Simulation summary

When YAlP2 in P3m1 is calculated with HSE06@PBE, the calculated Eg^dir is 2.459 eV.